First-principles data

## hcp Ru(0001) / ~15 Å melt-quenched TaN / hcp Ru(0001) junction, lowest-energy of 3 small samples, layers listed bottom to top, close-packed rows parallel
DFT-r2SCAN results
remark: this method missed its lab check; a learned potential made the glass
W_sep (rigid) at the weakest rigid cut: 4.17 J/m²
relaxed separation work at the cut weakest under rigid separation: 2.74 J/m²
unrelaxed Wad, lower Ru/TaN: 4.17 J/m²
unrelaxed Wad, TaN/upper Ru: 5.45 J/m²

## amorphous In-Ga-Zn-O (In:Ga:Zn = 3:1:2), O atom (bonded to 2 In and 2 Zn; 2.89 Å from the defect) at interstitial H (charge -1; as H on metal; nearest metals Zn at 1.6 Å, In at 2.1 Å, Zn at 2.6 Å, Zn at 2.7 Å and Zn at 3.1 Å)
DFT-r2SCAN results
remark: such values missed their lab check; a learned potential made the glass; usually not the lowest form at this charge; the sign means little, as η is near 1
C_Q(¹⁷O): 3.84 MHz
EFG tensor asymmetry: 0.90

## BN [F-43m]
DFT-r2SCAN results
lattice parameter a: 3.610 Å
measured: a = 3.615 Å (zincblende, 298 K)

## fluorinated (0001)-oriented alpha-phase Al2O3, fluorine areal density 10.2×10¹⁴ cm⁻², reaction Al* + 3 F* + CO(g) → Al vacancy + AlF3(CO)(g) at a top Al atom (originally bonded to 3 F and 3 O), on a reconstructed surface, cell area 1.37 nm²
rev-vdW-DF2//r²SCAN+rVV10 results
remark: not checked against measurements; the starting site has a lower form; the surface has many rebuilt forms, and lower ones may exist
overall reaction energy, normalized per atom removed: 3.38 eV